Calculated properties

With DFT (r2SCAN), we obtain for rhombohedral Ca₂Pt₃Si [R3̄m] a bulk modulus K of 136 GPa. Calculations on monoclinic Sr₇Ru₄O₁₉ [C2/m] with DFT (r2SCAN) yield a bulk modulus K of 108 GPa.